DFT results

[DFT-PBEsol] ZrS2, sheet, -0.75% biaxial strain in its plane: strain energy per atom = 1.378 meV atom⁻¹, mean normal membrane stress (tension positive) = -0.728 N/m